{"formula": "oxygen vacancy in amorphous mixed In–Zn oxide, metal ratio In:Zn = 5:1", "xc": "HSE06 (relaxed in HSE06)", "remark": "a learned potential made the glass; not checked against measurements; the RPA puts such levels lower in energy; some of its traps are shallow in r2SCAN, and may ionise in a larger cell; leaves out sites that trap nothing; at some sites another trap is over 1 eV lower", "standard deviation over sites of the Fermi level at which charge states +2 and 0 have equal formation energy [eV]": 0.45}
{"formula": "interstitial H in amorphous In2O3 (in cells of 150 atoms)", "xc": "HISS", "remark": "a learned potential made the glass; not checked against measurements; some of its traps are shallow in r2SCAN, and may ionise in a larger cell", "standard deviation over sites of the Fermi level at which charge states +1 and -1 have equal formation energy [eV]": 0.30, "standard deviation of the (+1/-1) charge transition level over sites, after any downhill hop in each charge state [eV]": 0.29}
{"formula": "interstitial H in amorphous In-Ta oxide (In:Ta = 5:1)", "xc": "HISS", "remark": "a learned potential made the glass; not checked against measurements; single trapped electrons weren't searched, and may be lower in hybrids; some of its traps are shallow in r2SCAN, and may ionise in a larger cell", "standard deviation over sites of the Fermi level at which charge states +1 and -1 have equal formation energy [eV]": 0.28, "standard deviation of the (+1/-1) charge transition level over sites, after any downhill hop in each charge state [eV]": 0.26}
{"formula": "H interstitial in amorphous In-Si-O (In:Si = 14:1)", "xc": "HSE06 (relaxed in HSE06)", "remark": "a learned potential made the glass; not checked against measurements; the RPA puts such levels lower in energy", "standard deviation across defect sites of the +1/-1 thermodynamic transition level (non-hydride configurations excluded at charge -1) [eV]": 0.16}
{"formula": "F_O defect in a-In-Ga-Zn-O with a cation ratio of In:Ga:Zn = 5:1:3", "xc": "r2SCAN meta-GGA", "remark": "a learned potential made the glass; not checked against measurements; some sites trap no further electrons; some of its traps are shallow in r2SCAN, and may ionise in a larger cell", "standard deviation over sites of the Fermi level at which charge states +1 and -1 have equal formation energy [eV]": 0.26}
{"formula": "interstitial hydrogen in amorphous indium gallium magnesium oxide (In:Ga:Mg = 1:1:1)", "xc": "HSE06 hybrid DFT", "remark": "a learned potential made the glass; not checked against measurements; the RPA puts such levels lower in energy; some of its traps are shallow in r2SCAN, and may ionise in a larger cell", "standard deviation over sites of the Fermi level at which charge states +1 and -1 have equal formation energy [eV]": 0.19, "standard deviation of the (+1/-1) charge transition level over sites, after any downhill hop in each charge state [eV]": 0.18}
{"formula": "H interstitial in amorphous Sn-Zn-O (Sn:Zn = 1:1)", "xc": "r2SCAN meta-GGA", "remark": "a learned potential made the glass; not checked against measurements; the RPA puts such levels lower in energy; some of its traps are shallow in r2SCAN, and may ionise in a larger cell", "standard deviation over sites of the Fermi level at which charge states +1 and -1 have equal formation energy [eV]": 0.23, "standard deviation of the (+1/-1) charge transition level over sites, after any downhill hop in each charge state [eV]": 0.23}
{"formula": "H_O in a-InSnO (In:Sn = 5:1)", "xc": "HISS", "remark": "a learned potential made the glass; not checked against measurements; some of its traps are shallow in r2SCAN, and may ionise in a larger cell; leaves out sites that trap nothing; at some sites another trap is over 1 eV lower", "standard deviation over sites of the Fermi level at which charge states +1 and -1 have equal formation energy [eV]": 0.41, "standard deviation of the (+1/-1) charge transition level over sites, after any downhill hop in each charge state [eV]": 0.49}
{"formula": "an O vacancy in amorphous In-Ga-Sn oxide (In:Ga:Sn = 4:1:1)", "xc": "DD-PBE0", "remark": "a learned potential made the glass; not checked against measurements; leaves out sites that trap nothing; some of its traps are shallow in r2SCAN, and may ionise in a larger cell", "standard deviation over sites of the Fermi level at which charge states +2 and 0 have equal formation energy [eV]": 0.48, "standard deviation of the (+2/0) charge transition level over sites, after any downhill hop in each charge state [eV]": 0.48, "site-to-site spread (SD) of the +2/0 CTL, both charge states held at one site [eV]": 0.29}
{"formula": "N on O's site in amorphous In-Ga-Zn oxide (In:Ga:Zn = 1:1:4)", "xc": "HISS", "remark": "a learned potential made the glass; not checked against measurements, and a related check on crystals missed", "standard deviation over sites of the Fermi level at which charge states +1 and -1 have equal formation energy [eV]": 0.25}
{"formula": "Cl on O's site in amorphous Ga-Zn oxide (Ga:Zn = 5:1)", "xc": "HSE06 (relaxed in HSE06)", "remark": "a learned potential made the glass; not checked against measurements", "standard deviation over sites of the Fermi level at which charge states +1 and -1 have equal formation energy [eV]": 0.36}
{"formula": "substitutional chlorine impurity (Cl_O) in an amorphous oxide of In and Zn in the atomic ratio 2:1", "xc": "HSE06 (relaxed in HSE06)", "remark": "a learned potential made the glass; not checked against measurements; some sites trap no further electrons; some of its traps are shallow in r2SCAN, and may ionise in a larger cell", "standard deviation over sites of the Fermi level at which charge states +1 and -1 have equal formation energy [eV]": 0.38}